Q: What does HSE06 hybrid DFT give for Y2Cu2In (Immm, #71)?
A: The E_f is -0.4 eV atom⁻¹.